Computed values

ordered Hf0.5Zr0.5O2 (Pc), F_O–Ti_Hf complex, polar orthorhombic phase, Hf and Zr in alternate (001) planes, charge -1, spin 1, on the O site with 2 Hf and 1 Zr at a mean 2.11 Å, about C1 symmetry; r²SCAN on HSE06 geometries; net spin on all the F atoms: 0.03 electrons; net spin on all the Hf atoms: 0.04 electrons; net spin on all the O atoms: 0.23 electrons; net spin on all the Ti atoms: 1.56 electrons; net spin on all the Zr atoms: 0.14 electrons
Pt (Fm-3m), (501)-oriented surface, unreconstructed (100) vicinal; RPBE on rescaled PBEsol geometries (remark: not checked against measurements); surface energy: 1.63 J/m2 [experiment: Pt (Fm-3m): mean surface energy = 2.28 J/m² (polycrystal)]
zinc-blende BP (F-43m), Cr on B's site, charge -1, no free-carrier scattering, 1e20 defects/cm³, 300 K, relaxation-time approximation; PBEsol (partly with r²SCAN force constants) + T-matrix and Boltzmann transport (remark: the same calculation in r2SCAN missed its lab check on dopants that give free carriers; from a small supercell, whose images affect the defect strongly); phonon frequency (below which 50% of the heat is carried): 2.9 THz; phonon mean free path (below which 50% of the heat is carried): 800 nm
reaction AlH3(N(CH3)3)* → AlH2(N(CH3)3)* + H* on Al/Ni-terminated NiAl(110) precovered with 3.7 (Cp) per nm², A = 1.64 nm²; harmonic transition-state theory on rev-vdW-DF2 (remark: this method missed its lab check on clean surfaces' barriers; the layer rearranges into a higher form than its reference, and a lower one may exist; may be too fast, as any rise to the separated fragments isn't counted); log10 of the forward rate constant in s⁻¹ (200 °C): 12.4; log10 of the forward rate constant in s⁻¹ (300 °C): 12.5; log10 of the forward rate constant in s⁻¹ (400 °C): 12.6; log10 of the reaction probability per collision from the gas (300 °C, if the layer doesn't block it): 0.0
clean TiN(100) slab, surface N atom (bonded to 5 Ti, and to W of the adsorbate; level with the adsorbate-free surface's top heavy atom) beside intact adsorbed WCl5, adsorbed at a surface density of 0.86 × 10¹⁴ per cm²; r²SCAN on r²SCAN+rVV10 geometries; Bader charge of N (ground state): -1.82 e; Bader charge of N (with the core hole, counting its charge): -1.53 e
amorphous In-Zn-O with In:Zn = 5:1, In atom (bonded to 6 O at 2.09 to 2.49 Å), pristine, quenched model 5; r²SCAN with semicore states (remark: such values missed their lab check, which had only other elements; a learned potential made the glass); quadrupole coupling C_Q of ¹¹⁵In: -197 MHz
the reaction CHOH* → CH* + OH* on Si/Ti-terminated C54-TiSi2(131) (axes a < b < c); RPBE//rev-vdW-DF2; activation barrier from the adsorbed reactant: 0.18 eV
amorphous Ga-Zn oxide (Ga:Zn = 5:1), O atom (bonded to 3 Ga; 2.92 Å from the defect) at an O vacancy with one H 2.1 Å away (charge -1; as H on metal; the missing O was bonded to 3 Ga; the metals nearest to the vacant site are Ga at 1.5 Å, Ga at 1.7 Å, Ga at 2.5 Å, Ga at 3.5 Å and Zn at 3.5 Å); LAK on r²SCAN geometries (remark: such values missed their lab check; a learned potential made the glass; metals trap two of the electrons); quadrupole coupling C_Q of ¹⁷O: 5.81 MHz
reaction NiCp2* → Ni(Cp)* + (Cp)* on Ni/Si-terminated NiSi(111) precovered with 7.8 Ni per nm², A = 1.54 nm²; harmonic transition-state theory on rev-vdW-DF2 (remark: this method missed its lab check on clean surfaces' barriers; an adsorbate's ring lies on the surface, and has nearly left its metal; may be too fast, as any rise to the separated fragments isn't counted); log10 of the forward rate constant in s⁻¹ (200 °C): 12.5; log10 of the forward rate constant in s⁻¹ (300 °C): 12.6; log10 of the forward rate constant in s⁻¹ (400 °C): 12.6
A-La2O3, N_O–Si_La complex, charge +3, spin 1/2, on the O site with 4 La at a mean 2.39 Å, about C1 symmetry, nucleus: La with 6 O at 2.30 to 2.71 Å and 1 N at 2.71 Å, 2.71 Å from the atom with the most spin; PBEsol on HSE06 geometries (remark: the isotropic part lacks core polarization); isotropic ¹³⁹La hyperfine coupling a: -7.15 MHz; axial ¹³⁹La hyperfine coupling b (A∥ = a + 2b): 3.01 MHz
Si–Ge bond scission in aqueous Si(GeH3)3-GeH3, a molecular model of SiGe, by H2O with the aid of H3PO4, 3 extra explicit H2O, [etchant] = 1 M, direct route, no adduct; LC-ωPBE-D3(BJ)/SMD//B3LYP-D4 (remark: this method missed its lab check; the change with temperature is unreliable; rough, as its top isn't a saddle; ωB97M-V's barriers for Ge and SiGe are far above those from measured etch rates); log10 of the Eyring rate per bond in s⁻¹ (80 °C, 1 mol/L of etchant): -11.6; log10 of the Eyring rate per bond in s⁻¹ (160 °C, 1 mol/L of etchant): -8.9
Al1 Au1 (P21/m), O at a vacancy of Au near Au on Al's site, replacing one 2e Al atom whose nearest neighbor is Au at 2.59 Å, cell with β = 92°; PBEsol + defect scattering theory (remark: not checked against measurements); residual resistivity in the dilute limit (averaged over directions): 24.0 μΩ cm per at.%